Calculated properties

We ran CCSD(T)//ωB97X-D3(BJ) on the gas-phase dissociative ionization e⁻ + nBuSH → CH3CH2CH2CHSH + H⁺ + 2 e⁻ (parent molecule: 1-butanethiol) (remark: not checked against measurements) and found that its thermochemical threshold energy at 0 K is 17.58 eV.

When the gas-phase dissociative ionization e⁻ + Hf(NH2)(NMe2)3 → Hf(NH2)(NMe2)2⁺ + NMe2 + 2 e⁻ is calculated with ωB97M-V//ωB97X-D3(BJ) (remark: not checked against measurements), the thermochemical threshold energy at 0 K is 9.52 eV.

When the gas-phase ion-pair formation e⁻ + AlMe(OtBu) → Al(OtBu)⁺ + CH3⁻ + e⁻ is calculated with ωB97M-V//ωB97X-D3(BJ) (remark: not checked against measurements), the thermochemical threshold energy at 0 K is 9.79 eV.

When the gas-phase dissociative electron attachment e⁻ + GeMe2F → GeMe2 + F⁻ is calculated with B2GP-PLYP-D3(BJ)//ωB97X-D3(BJ) (remark: not checked against measurements; a structure keeps a stray imaginary mode), the thermochemical threshold energy at 0 K is 1.02 eV.

When ion-pair dissociation of gaseous IrI into Ir⁺ and I⁻ by electron impact is calculated with ωB97M-V//ωB97X-D3(BJ) (remark: not checked against measurements; a ground state's spin is unsure), the thermochemical threshold energy at 0 K is 8.51 eV.

We ran PBE0-D3(BJ)//ωB97X-D3(BJ) on the gas-phase dissociative ionization e⁻ + AlCl2(OSiMe3) → AlCl(OSiMe3) + Cl⁺ + 2 e⁻ (remark: not checked against measurements) and found that its thermochemical threshold energy at 0 K is 17.87 eV.

We ran B2GP-PLYP-D3(BJ)//ωB97X-D3(BJ) on the gas-phase dissociative ionization e⁻ + GeMe3(NSi2H6) → GeMe3⁺ + NSi2H6 + 2 e⁻ (remark: not checked against measurements) and found that its thermochemical threshold energy at 0 K is 10.56 eV.

We ran PBE0-D3(BJ)//ωB97X-D3(BJ) on the gas-phase dissociative electron attachment e⁻ + BCl(OtBu) → B(OtBu) + Cl⁻ (remark: not checked against measurements) and found that its thermochemical threshold energy at 0 K is -0.14 eV.

When the gas-phase dissociative electron attachment e⁻ + i-Si4H10 → SiH(SiH3)2 + SiH3⁻ is calculated with r²SCAN-D4//ωB97X-D3(BJ) (remark: not checked against measurements), the thermochemical threshold energy at 0 K is 1.65 eV.

When the gas-phase dissociative electron attachment e⁻ + GaMe2(NSi2H6) → GaMe(NSi2H6) + CH3⁻ is calculated with PBE0-D3(BJ)//ωB97X-D3(BJ) (remark: not checked against measurements), the thermochemical threshold energy at 0 K is 3.23 eV.

We ran PBE0-D3(BJ)//ωB97X-D3(BJ) on the reaction HfCl(NH2)3(g) + e⁻ → HfCl(NH2)2⁺(g) + NH2(g) + 2e⁻ (remark: not checked against measurements) and found that its thermochemical threshold energy at 0 K is 10.91 eV.

We ran r²SCAN-D4//ωB97X-D3(BJ) on the gas-phase ion-pair formation e⁻ + AlH(NCO) → AlH⁺ + NCO⁻ + e⁻ (remark: not checked against measurements) and found that its thermochemical threshold energy at 0 K is 8.72 eV.